Calculated properties

formula & space group & system & theory & average volume per atom [Å³ per atom] \\
\hline
Li3Ag5 & P4/mmm, #123 & (110) in-plane biaxial strain of +1% & DFT-r2SCAN & 17.7 \\